First-principles data

4H-SiC (P63mc), interstitial Fe, 4H polytype, neutral, 2 unpaired electrons, 1e20 defects/cm³ | r2SCAN + T-matrix and Boltzmann transport (remark: this method missed its lab check; leaves out scattering by the defect's spin or reorientation; rough, as an atom is too loosely held to be harmonic) | lattice thermal conductivity at 300 K (perpendicular to c) 153 W/(m K) | lattice thermal conductivity at 300 K (along c) 137 W/(m K)
O-deficient t-HfO2 (P42/nmc) with 1.56% of O sites vacant and uncompensated, Hf32O63 cell at its equilibrium lattice parameters | hybrid DFT (HSE06) (remark: the same calculation in r2SCAN+rVV10 missed its lab check; functionals disagree widely) | mean static permittivity (at fixed strain) 77.5 | lowest principal static permittivity (at fixed strain) 17.2 | middle principal static permittivity (at fixed strain) 105.8 | highest principal static permittivity (at fixed strain) 109.6
P21/c ZrO2 with 12.5% of the cations replaced by Gd, charge-balanced by O vacancies at 3.12% site concentration, 0 GPa, Zr28Gd4O62 quasirandom supercell, single configuration | HSE06 on r2SCAN+rVV10 geometries (remark: not checked against measurements; a more distorted form of the stress-free polar phase is lower) | energy relative to the polar Pca21 phase -48.6 meV per formula unit
hydrogenated amorphous silicon carbon nitride (SiCN:H) with 39 at.% H (model composition Si36N22C28H54), reaction Si-N + CH3OH → Si-OCH3 + H-N of one molecule with one Si-N bond, breaking one 1.79 Å bond picked to give a low-energy product, where the target Si has 4 bonds to N and the outgoing N has 3 to Si, the breaking one meeting the others at 112° and 127° | r2SCAN+rVV10 (remark: the glass is a bond-switching model) | zero-point correction to the energy of the molecule beside the bond before it reacts (relative to the free gas and the empty glass) 0.03 eV | zero-point correction to the transition-state energy (relative to the free gas and the empty glass) -0.05 eV | zero-point correction to the reaction energy (from the free gas and the empty glass) 0.08 eV
Nd-doped, O-deficient tetragonal ZrO2 (P42/nmc) with Nd on 18.8% of cation sites and compensating vacancies on 4.69% of O sites, 0 GPa, Zr26Nd6O61 quasirandom supercell, single configuration | HSE06 on r2SCAN+rVV10 geometries (remark: not checked against measurements; the tetragonal cell is distorted, and is tetragonal only on average; nearer to cubic than to tetragonal; 4f levels left out) | calculated band gap (counting any defect levels) 5.26 eV
Rh(211): B2* → 2 B* | rev-vdW-DF2 (remark: this method missed its lab check) | activation barrier from the adsorbed reactant 0.44 eV
2H⁺/2e⁻ reduction of [TeO(OH)5]⁻ to [TeO2(OH)]⁻ and 3 H2O in water | ωB97M-V/C-PCM//B3LYP-D4 with no outer waters (remark: the same calculation in ωB97M-V/SMD missed its lab check) | standard reduction potential vs SHE 0.91 V
densified vitreous SiO2, one Cl2 molecule, one amorphous cell, at its Si9O9 ring bottleneck, nearest atom 1.83 Å from the center in the gas-free matrix, minimum penetrant–matrix distance Cl–O 2.48 Å | r2SCAN+rVV10 (remark: the glass is a bond-switching model; for the intact gas, which may also react with the glass) | length of the hop over the barrier 2.7 Å | largest net move of an atom of the glass in the hop over the barrier 0.8 Å | barrier of that single hop from its shallower side (at coarser settings) 0.43 eV | barrier of that single hop from its deeper side (at coarser settings) 2.52 eV
gas-phase ion-pair formation e⁻ + Zn(dmae)2 → Zn(dmae)⁻ (rearranged) + dmae⁺ (rearranged) + e⁻, dmae: 2-dimethylaminoethoxo | B2GP-PLYP-D3(BJ)//ωB97X-D3(BJ) (remark: not checked against measurements) | thermochemical threshold energy at 0 K 7.93 eV
gas-phase dissociative ionization e⁻ + AlCl3(PMe3) → AlCl2(PMe3) + Cl⁺ + 2 e⁻ | B2GP-PLYP-D3(BJ)//ωB97X-D3(BJ) (remark: not checked against measurements) | thermochemical threshold energy at 0 K 18.17 eV
TaSi2 (P6_222), point defect Cl_{i} | DFT-PBEsol (remark: not checked against measurements; a host atom left its site as it relaxed) | formation energy relative to that of Cl's most stable site (extreme Ta-rich limit, where a native defect costs no energy) 4.83 eV | formation energy relative to that of Cl's most stable site (extreme Si-rich limit, where a native defect costs no energy) 4.21 eV | formation energy relative to that of Cl's most stable site (chemical potentials midway between their two extremes) 3.80 eV
AlN(10-10), with one NH2 on each top Al and one H on each top N, reaction N-AlCl2* + N2H4 → N-AlCl(NHNH2)* + HCl (co-reactant's ligand exchange; following N-H* + AlCl3 → N-AlCl2* + HCl; the grafted Al is bonded to one N and two NH2 of the surface), 0.93 nm² cell | HSE06-D3(BJ)//r2SCAN+rVV10 (remark: not checked against measurements) | adsorption energy before reaction (negative if bound) -0.68 eV | reaction energy (from the separated reactants to the separated products) 1.36 eV | reaction energy (from the separated reactants to the separated products, at the best site found) 0.99 eV | reaction energy (from the separated reactants to the adsorbed products, before desorption) 0.06 eV | desorption energy of the gaseous product 1.30 eV
bromine adatom layer on (110)-oriented tetragonal-phase MoSi2 with Mo/Si surface termination, supercell area of 1.25 nm² | rev-vdW-DF2 | work function (6.4 per nm²) 5.87 eV | mean Bader charge per adsorbate (6.4 per nm²) -0.42 e | work function (7.2 per nm²) 5.65 eV | mean Bader charge per adsorbate (7.2 per nm²) -0.43 e
wet chemical oxidation of the Ga-As bond in GaAs (cluster model Ga(OH)2(H2O)-AsH2) by aqueous H2O2, 1 further explicit water, etchant at 1 mol/L, multistep oxidation | ωB97M-V/C-PCM//B3LYP-D4 (remark: this method missed its lab check; probably too high, as this functional overestimates saddles with a long O-O bond; includes the metal's uptake of water; the metal may hold too few waters) | Gibbs energy of the first transition state relative to the separated reactants (As-O forms, O-O breaks and 2 H transfers, 25 °C) 113.6 kJ/mol
B4 ZnO, H_{i}–N_{O}, charge +1, spin 1/2, about Cs symmetry, nucleus: Zn with 3 O at 1.90 to 1.93 Å and 1 H at 2.09 Å, 2.76 Å from the atom with the most spin | r2SCAN on HSE06 geometries (remark: the isotropic part lacks core polarization) | isotropic ⁶⁷Zn hyperfine coupling a -8.26 MHz | axial ⁶⁷Zn hyperfine coupling b (A∥ = a + 2b) 0.90 MHz
the gas-phase reaction TiCp2(NH2)2 → TiCp2(NH2) + NH2 | PBE0-D3(BJ) (remark: not checked against measurements) | bond dissociation enthalpy at 298 K 210.4 kJ/mol | reaction entropy at 298 K and 1 bar 162 J/(mol K)
wurtzite GaN alloyed with Yb at 8.33% of the cation sites, zero pressure, one Ga44Yb4N48 SQS, single-domain state | r2SCAN+rVV10 (remark: this method missed its lab check) | piezoelectric constant d33 4.6 pm/V | piezoelectric constant d31 -2.2 pm/V | piezoelectric constant d15 -3.5 pm/V | piezoelectric constant d33,f of a clamped film (along c) 3.18 pm/V
dissociative attachment of a free electron to PH2Cl (gas phase, products PHCl⁻ and H) | r2SCAN-D4//ωB97X-D3(BJ) (remark: not checked against measurements) | thermochemical threshold energy at 0 K 1.81 eV
tetragonal SrTiO3(001) (clean, SrO-terminated), etch step CH2F2(g) → CH2F (on 1 O and 1 Sr) + F (on 2 Sr) (CH2F2 breaking its C-F bond), 1.21 nm² supercell | transition-state theory on r2SCAN+rVV10 (remark: not checked against measurements) | log10 of the rate of crossing the barrier in s⁻¹ (from the gas at 1 Torr, per free site, 25 °C) -20.7 | log10 of the rate of crossing the barrier in s⁻¹ (from the gas at 1 Torr, per free site, 250 °C) -11.0 | log10 of the rate of crossing the barrier in s⁻¹ (from the gas at 1 Torr, per free site, 600 °C) -5.6 | log10 of the rate constant of crossing the barrier in s⁻¹ (from the adsorbed state, 25 °C) -18.5 | log10 of the rate constant of crossing the barrier in s⁻¹ (from the adsorbed state, 250 °C) -5.3 | log10 of the rate constant of crossing the barrier in s⁻¹ (from the adsorbed state, 600 °C) 1.8
gas-phase DEA pathway from Rh(CO)3(NO) to the fragment anion NO⁻ and its neutral counterpart Rh(CO)3 | r2SCAN-D4//ωB97X-D3(BJ) (remark: not checked against measurements; the double hybrid and the other functionals disagree) | thermochemical threshold energy at 0 K 1.64 eV
zinc-blende SiGe (F-43m), Pt on Si's site, an ordered alloy, net spin 1 μB at charge -1 and 0 μB at charge -2 | DD-r2SCAN (remark: the same atoms are lower as another defect; the spin is unsure; such values missed their lab check) | relaxation energy (charge -1, from the geometry of charge -2) 0.15 eV | Huang Rhys factor (charge -1, from the geometry of charge -2) 13 | effective phonon energy (charge -1, along the -1/-2 configuration coordinate) 12 meV | relaxation energy (charge -2, from the geometry of charge -1) 0.11 eV | Huang Rhys factor (charge -2, from the geometry of charge -1) 11 | effective phonon energy (charge -2, along the -1/-2 configuration coordinate) 10 meV
electron-impact cracking of VO2Cl gas to VOCl⁺ + O + 2e⁻ | ωB97M-V//ωB97X-D3(BJ) (remark: not checked against measurements; unsure, as CCSD(T) disagrees) | thermochemical threshold energy at 0 K 13.85 eV
Ga3Co (P4_2/mnm), r2SCAN-relaxed structure | r2SCAN + Boltzmann transport with a constant mean free path (remark: this method missed its lab check; the mean Hall coefficient's sign depends on the scattering that is assumed; the bands' parts of the mean Hall coefficient nearly cancel, so unequal scattering could change even its sign) | ordinary weak-field Hall coefficient at 295 K (negative if electron-like) (field along a) 6.95 ×10⁻¹⁰ m³/C | ordinary weak-field Hall coefficient at 295 K (negative if electron-like) (field along c) -12.9 ×10⁻¹⁰ m³/C | ordinary weak-field Hall coefficient at 295 K (negative if electron-like) (averaged over directions) 0.334 ×10⁻¹⁰ m³/C
Mn on the Al site at the Σ5 (310)[001] symmetric tilt grain boundary of L1_2 Al3Sc, solute coverage 1.89 atoms/nm² | LDA + Landauer transport (remark: the same calculation in r2SCAN missed its lab check on pure metals' clean boundaries; the functionals differ widely on the added resistance; what a magnetic solute adds depends strongly on the functional; may not be converged) | specific resistance of one spin channel alone (spin up) 3.58 fΩ m² | specific resistance of one spin channel alone (spin down) 3.72 fΩ m²
reaction Ni(CH2CHCH2)(Cp)* + H* → Ni(CH2CHCH2)* + CpH* on Ni/Si-terminated NiSi(010) (axes b < a < c) | r2SCAN+rVV10//rev-vdW-DF2 (remark: the same calculation in rev-vdW-DF2 missed its lab check; the path may rise further; only an estimate, as no saddle converged) | activation barrier from the separately adsorbed reactants 0.90 eV
cubic diamond (C), point defect Cr_{C}, neutral defect with 2 unpaired electrons | hybrid DFT (HSE06) (remark: from a small supercell, whose images affect the defect strongly) | on-site force constant of Cr (in any direction) 38.3 eV/Å²
the gas-phase dissociative electron attachment e⁻ + AlF(OH)2 → AlF(OH) + OH⁻ | CCSD(T)//ωB97X-D3(BJ) (remark: not checked against measurements) | thermochemical threshold energy at 0 K 3.75 eV
a-In-Ga-O (In:Ga = 1:5) containing an O_i defect, at a site where it rests at charge 0 as a peroxide ion, with O bonded to Ga at 1.96 Å, Ga at 1.98 Å, and O bonded to In at 2.06 Å, In at 2.26 Å, Fermi level at the conduction band minimum, against ½O2 | hybrid DFT (HSE06) (remark: a learned potential made the glass; not checked against measurements, and a related check on crystals missed; one site in one model) | formation energy (charge 0) 1.11 eV | formation energy (charge -2) -1.68 eV
hexagonal GaN, point defect Ni_{Ga}, most stable configuration of each charge state | DD-r2SCAN (remark: not checked against measurements) | transition level above valence band (0/-1) 1.87 eV | pressure coefficient of the transition level's height above the valence band (0/-1) 15 meV/GPa | pressure coefficient of the transition level's depth below the conduction band (0/-1) 22 meV/GPa
the transition state for diffusion of O into the Pd(111) surface, 1.7 O atoms/nm², between its most stable site on the surface and that up to 2.15 Å deep | rev-vdW-DF2 | height of O above the clean surface's top atoms -0.92 Å | distance from O to the nearest Pd 1.96 Å | Bader charge of O -0.71 e
amorphous Ta2O5 with 4.7×10¹⁴ OH/cm², reaction O-[C3H9Si]* + MoO2Cl2 → O-MoOCl2(O[C3H9Si])* at a full inhibitor layer of (dimethylamino)trimethylsilane (bound by SiMe3(NMe2) + H* → SiC3H9* + C2H7N; 3.9 per nm²), surface cell area 1.27 nm² | optB88-vdW//r2SCAN+rVV10 (remark: not checked against measurements; one patch of a glass that a learned potential made; the slab has a lower form) | transition-state energy (relative to the separated reactants) 1.89 eV | activation barrier (from the adsorbed state) 2.42 eV | reaction energy (from the separated reactants to the adsorbed products) 0.38 eV
gaseous methoxytrimethylsilane (SiMe3(OMe)), C atom (bonded to 3 H and O), gas phase, single molecule | r2SCAN+rVV10 | shortest bond length C-H 1.09 Å | longest bond length C-H 1.10 Å | bond length C-O 1.41 Å